Simulation summary

crystal	space group	case	theory	remark	result
freestanding (100)-oriented antipolar Pbca ZrO2 thin film with a thickness of 4 cation layers	-	hkl relative to a 10.1 Å × 5.3 Å × 5.1 Å cell, unpassivated	one-shot HSE06 on r2SCAN+rVV10 orbitals and geometries	this method missed its lab check; the k-mesh can miss a band edge	mean bulk-based ionization potential (IP) of the top and bottom surfaces 8.50 eV
gas-phase reaction Sn(NEt2)4 + H2S → Sn(NEt2)3(SH) + HNEt2	-	-	ωB97M(2)//PBE0-D3(BJ)	not checked against measurements	ΔH_rxn at 298 K -63.5 kJ mol⁻¹
adsorption structure of XeF2 on bare, non-hydroxylated α-Al2O3(0001)	-	coverage 0.73 per nm², reacted: split into Xe (on Al) and 2 × F (on Al), 2 Xe-F bonds opened	r2SCAN+rVV10	not checked against measurements; other products may be lower	reactive adsorption energy relative to the gas-phase molecule (negative = exothermic) -4.07 eV
dissociation of adsorbed CH3CHCH2 into adsorbed CH2CHCH2 and H on the Co/Si-terminated CoSi(100) surface	-	-	harmonic transition-state theory on rev-vdW-DF2	this method missed its lab check on barriers	log10(k_f/s⁻¹) at 200 °C 6.9; log10(k_f/s⁻¹) at 300 °C 7.8; log10(k_f/s⁻¹) at 400 °C 8.5; log10 of the reverse reaction rate per site in s⁻¹ at unit coverages and 300 °C 8.5; log10 of the reactive sticking coefficient at 300 °C 0.0
Si(001)-2×1 with adsorbed H on all spectator sites	-	band of the symmetric Si-H stretch of SiH3 bonded to Ge (one mode per cell) at the reacting site after the step Si2H6(g) → SiH3* + SiH3* (at the two atoms of one dimer (bare Si and bare Ge)), simulation cell of 2.4 nm²	GGA-PBEsol	not checked against measurements; the product may have lower forms	infrared intensity per cell for polarization perpendicular to the surface 17 km/mol
Ta3N5	Cmcm	interstitial F, with the pure elements as reservoirs	HSE	a lower state may be missing; not checked against measurements	formation energy in the -1 charge state with the Fermi level at the valence band maximum -0.42 eV
SiH3(NMe2) adsorbed on amorphous SiO2 with 4.1 Si-CH3 per nm²	-	intact molecule, surface coverage 0.69 nm^-2	r2SCAN+rVV10	not checked against measurements; one small patch, and a learned potential made the glass	ΔE_ads (negative means binding) -0.50 eV
the gas-phase ion-pair formation e⁻ + Et2S → CH3CHSCH2CH3⁺ + H⁻ + e⁻	-	parent molecule: diethyl sulfide	r2SCAN-D4//ωB97X-D3(BJ)	not checked against measurements	0 K thermochemical threshold energy 9.37 eV